## copper aluminum gallium telluride Cu4AlGa3Te8 [P1]
PET-OMAD-S+D3(BJ) (machine-learned potential) results
Voigt–Reuss–Hill shear modulus: 20.62 GPa
Young's modulus (Voigt–Reuss–Hill average): 55.04 GPa
VRH Poisson's ratio: 0.335
polycrystalline longitudinal sound velocity: 3.646 km/s
transverse wave speed cT in a polycrystalline solid: 1.818 km/s
θD from the mean sound velocity: 207.3 K

## Pt3Tl2SeS [R3m]
MACE-MPA-0 (machine-learned potential) results
remark: doubtful: it relaxed to a cell whose proportions differ from the given one's by over 8%
Voigt–Reuss–Hill shear modulus: 3.97 GPa
Young's modulus (Voigt–Reuss–Hill average): 11.15 GPa
elastic tensor component C11: 45.72 GPa
elastic tensor component C12: 41.76 GPa
elastic tensor component C13: 20.78 GPa
elastic tensor component C33: 12.62 GPa